{"formula": "ZnAlGaSe4", "sg": "I-4", "case": "neutral Ga-on-Al antisite, 35-atom cell, from the pure elements", "xc": "PET-MAD-S 1.6 (machine-learned potential)", "formation enthalpy [eV]": 0.77}
{"formula": "zirconium carbide", "sg": "R3m", "case": "neutral zirconium self-interstitial, supercell size: 28 atoms, chemical potential limit: C-rich", "xc": "PET-OMat-S (machine-learned potential)", "remark": "doubtful: it includes the strain energy of another functional's geometry", "formation enthalpy [eV]": 3.78}
{"formula": "SnSi₄Ge₅", "sg": "I4̄", "case": "neutral germanium vacancy defect (next to 4 Si), relative to the pure elements, supercell of 40 atoms", "xc": "PET-OMAD-S (machine-learned potential)", "formation enthalpy [eV]": 2.91}
{"formula": "Sc₂Ge₂Te₅", "sg": "P3̄m1", "case": "neutral hydrogen interstitial, relative to the pure elements, supercell of 36 atoms", "xc": "rev-vdW-DF2", "formation enthalpy [eV]": 2.10}
{"formula": "Ga₂TeSe", "sg": "R3m", "case": "neutral gallium vacancy defect (next to 1 Ga and 3 Te), relative to the pure elements, supercell of 28 atoms", "xc": "PBE+D3(BJ)", "formation enthalpy [eV]": 2.15}
{"formula": "W₂SSe₃", "sg": "P1̄", "case": "neutral selenium vacancy defect (site 3 of 3), relative to the pure elements, supercell of 24 atoms", "xc": "r2SCAN", "remark": "doubtful: it includes the strain energy of another functional's geometry", "formation enthalpy [eV]": 2.85}
{"formula": "Si₂CGe", "sg": "P3m1", "case": "neutral silicon vacancy defect (site 5 of 6), relative to the pure elements, supercell of 36 atoms", "xc": "PBEsol", "remark": "doubtful", "formation enthalpy [eV]": -1.15}
{"formula": "Ta₂ZrSi₆", "sg": "C222", "case": "neutral zirconium vacancy defect, relative to the pure elements, supercell of 36 atoms", "xc": "PBE", "formation enthalpy [eV]": 3.92}
{"formula": "MoWSe₃Te", "sg": "P3m1", "case": "neutral selenium vacancy defect (site 3 of 3), relative to the pure elements, supercell of 24 atoms", "xc": "PBE", "remark": "doubtful: it includes the strain energy of another functional's geometry", "formation enthalpy [eV]": 2.65}
{"formula": "cubic spinel germanium nitride", "case": "neutral germanium vacancy defect (4-fold site), supercell size: 28 atoms, chemical potential limit: Ge-rich", "xc": "PBE+D3", "remark": "doubtful: it includes the strain energy of another functional's geometry", "formation enthalpy [eV]": 8.36}
{"formula": "Ga₅CoY", "sg": "P4/mmm", "case": "neutral yttrium vacancy defect, relative to the pure elements, supercell of 28 atoms", "xc": "r2SCAN", "formation enthalpy [eV]": 3.12}
{"formula": "Heusler Zn₂AgAu", "case": "neutral silver vacancy defect, relative to the pure elements, supercell of 32 atoms", "xc": "BLYP", "remark": "doubtful: it includes the strain energy of another functional's geometry", "formation enthalpy [eV]": -0.58}